Computed values

HSE06 predicts that MoPbO2 in C2/m has a net spin moment of 0.0 μ_B/atom.
r²SCAN-L gives TaZrMn4 in F-43m (in the unit cell of HfZrMn4) a net spin moment of 0.8 μ_B/atom.
SCAN predicts that NbNi3 in Pm-3m has a net spin moment of 0.2 μ_B/atom.
PBEsol gives Ta3CrMo2Co3Pt3 in P-1 a net spin moment of 0.1 μ_B/atom.